First-principles data

amorphous SiOₓ with x = 1.5 (modelled as Si44O66), reaction Si-Si + NH3 → Si-NH2 + H-Si of one molecule with one Si-Si bond, at one 2.33 Å bond picked as typical, with the attacked Si bonded to 3 O and 1 Si, and the leaving Si to 1 O and 3 Si at angles of 104°, 108° and 114° to the bond, with the molecule beside it, before it reacts by r2SCAN+rVV10 (remark: the glass is a bond-switching model; other bonds change too) -> distance from the attacked Si to the leaving Si 2.33 Å, distance from the attacked Si to the molecule's N 3.77 Å, distance from the molecule's N to the transferred H 1.02 Å, distance from the leaving Si to the transferred H 4.24 Å
hydrogenated amorphous silicon, with 10% H (modelled as H12Si108), reaction Si-Si + H2O → Si-OH + H-Si of one molecule with one Si-Si bond, at one 2.37 Å bond picked as typical, with the attacked Si bonded to 4 Si, and the leaving Si to 4 Si at angles of 90°, 96° and 116° to the bond, in the product by r2SCAN+rVV10 (remark: a learned potential made the glass) -> distance from the attacked Si to the leaving Si 3.49 Å, distance from the attacked Si to the molecule's O 1.71 Å, distance from the molecule's O to the transferred H 3.70 Å, distance from the leaving Si to the transferred H 1.52 Å
silicon-rich hydrogenated amorphous silicon nitride (SiN:H) with 13% H (modelled as Si52N56H16), reaction Si-Si + HF → Si-F + H-Si of one molecule with one Si-Si bond, at one 2.33 Å bond picked as typical, with the attacked Si bonded to 3 N and 1 Si, and the leaving Si to 2 N and 2 Si at angles of 102°, 111° and 134° to the bond, in the product by r2SCAN+rVV10 (remark: the glass is a bond-switching model) -> distance from the attacked Si to the leaving Si 3.07 Å, distance from the attacked Si to the molecule's F 1.64 Å, distance from the molecule's F to the transferred H 2.32 Å, distance from the leaving Si to the transferred H 1.46 Å
non-crystalline SiOₓ of composition x = 1.75 (Si₄₀O₇₀ cell), reaction Si-Si + H2O → Si-OH + H-Si of one molecule with one Si-Si bond, at one 2.29 Å bond picked for a low transition state and as typical, with the attacked Si bonded to 3 O and 1 Si, and the leaving Si to 3 O and 1 Si at angles of 100°, 109° and 120° to the bond, in the product by r2SCAN+rVV10 (remark: the glass is a bond-switching model) -> distance from the attacked Si to the leaving Si 3.02 Å, distance from the attacked Si to the molecule's O 1.66 Å, distance from the molecule's O to the transferred H 2.23 Å, distance from the leaving Si to the transferred H 1.46 Å
hydrogenated amorphous SiC with 42 atomic percent hydrogen (simulated as Si₄₀C₄₄H₆₀), reaction Si-Si + HCl → Si-Cl + H-Si of one molecule with one Si-Si bond, at one 2.28 Å bond picked for a low transition state, with the attacked Si bonded to 2 C and 2 Si, and the leaving Si to 3 C and 1 Si at angles of 103°, 112° and 117° to the bond, in the product by r2SCAN+rVV10 (remark: the glass is a bond-switching model; other bonds change too) -> distance from the attacked Si to the leaving Si 2.83 Å, distance from the attacked Si to the molecule's Cl 2.67 Å, distance from the molecule's Cl to the transferred H 2.45 Å, distance from the leaving Si to the transferred H 1.55 Å